Simulation summary

According to r2SCAN+SOC, AgCu2SbSe4 [I-42m] has a density of states within about 0.4 eV of the Fermi level of 0.223 states/eV per atom.
At the HSE06 level, IrLa6Sn2(10-10) [P-62m] (22.0 Å film) (remark: doubtful: it includes the strain energy of another functional's geometry) shows a surface energy of 0.73 J/m².
According to PBEsol, the (001) surface of ErCoSi2 [Cmcm] (3.9 Å film) has a surface energy of 1.71 J/m².
According to HSE06, a film, in (001) orientation, of GeMgTa (about 14 Å thick (on the ordered crystal's own axes)) has a work function of 4.10 eV.
According to PBEsol+U, a film, in (110) orientation, of LaPt (about 13 Å thick, with Gd for the outermost La) has a work function of 3.67 eV.
At the LDA level, S substituting for Te (site 5 of 6) in Mg3CdZn2Te6 [P1] (1 in 24) shows a calculated widest gap near the Fermi level of 1.434 eV and a calculated gap between filled and empty levels of 1.434 eV.
According to r²SCAN, F4MgPd(010) [Cmmm] (13.3 Å film) has a density of states within about 0.2 eV of the Fermi level of 0.477 states/eV per atom.
According to r2SCAN+D3(BJ), a neutral Nb vacancy (site 2 of 2) in Ti4Nb3Pd [Pmmm] (32-atom cell, from the pure elements) (remark: doubtful: it includes the strain energy of another functional's geometry) has a formation energy of 1.93 eV.